Computed values

crystal & space group & case & theory & remark & result \\
\hline
Ni3V2O8 & Cmce & Ir substituting for V, 1 in 4 & r2SCAN+rVV10 & - & net μ_spin per cell 12 μB; max. atomic spin moment ms 1.627 μB \\
Al₄V₂Y(101) & I4/mmm & 12.3 Å thick & PBEsol & - & surface energy σ 1.9 J m⁻² \\
Cd₃S₂Se & Immm & neutral Oᵢ defect, 30-atom simulation cell, with respect to the elemental phases & r2SCAN+D3(BJ) & doubtful: it includes the strain energy of another functional's geometry & formation enthalpy -0.9 eV \\
Y3MoO6 & R-3 & Nb substituting for Mo (site 2 of 2), 1 in 4 & PBEsol & - & net μ_spin per cell 11 μB; max. atomic spin moment ms 1.858 μB \\
GaNb₆Pt(100) & I4/mmm & 7.1 Å thick & HSE12s & doubtful: it includes the strain energy of another functional's geometry & surface energy σ 2.3 J m⁻² \\
magnesium pyrovanadate (Mg₂V₂O₇) & C2/c & Cu(Mg) defect, 1-in-8 replacement & DD-r2SCANH & - & calculated widest DOS gap near the Fermi level EF 5.774 eV; calculated gap between the highest occupied and lowest unoccupied levels 5.774 eV; net μ_spin per cell 1 μB; max. atomic spin moment ms 0.830 μB \\
Na₄NbSe₆Ta₃Te₂ & Cm & - & PBEsol & - & ΔH_mix relative to Na₂Nb₂Se₃Te (P3m1) and Na₂Ta₂Se₃Te (P3m1) 1.014 meV atom⁻¹ \\
FeNi₁₂Pt₃ & I4/mmm & neutral Va(Ni) defect (next to 8 Ni and 4 Pt), 32-atom simulation cell, with respect to the elemental phases & PBEsol & - & formation enthalpy 1.5 eV \\
MgTi2C & P63/mmc & - & AM05 & doubtful: it includes the strain energy of another functional's geometry & ΔEf -0.5 eV per atom \\
La2ScZrAs4 & P2/m & neutral Sc vacancy, 32-atom cell, from the pure elements & PET-OMat-S (machine-learned potential) & - & formation enthalpy 4.3 eV \\
corundum-type diindium trioxide & - & Be(In) defect, 1-in-12 replacement & r2SCAN & - & net μ_spin per cell 1 μB; max. atomic spin moment ms 0.257 μB \\
HHgI & P1 & two-dimensional crystal, 1-layer-thick film & HSE06+D3 & - & calculated E_gap 2.4 eV \\
Co₇Ta₆(101̄1) & R3̄m & 4.1 Å thick & PBEsol & - & calculated E_gap 0.0 eV \\
CsK₃NiO₄ & Cm & - & LDA & - & N(E) within ~0.4 eV of EF 0.650 states/eV per atom; spin polarization near EF -82.41 %; max. atomic spin moment ms 0.855 μB \\
AgHfZr₂(110) & P4/mmm & 11.1 Å thick & LDA & - & electron work function 3.4 eV \\
Y6Ga2Al & P-62m & - & r2SCAN+SOC & - & average volume per atom 27 Å³ per atom \\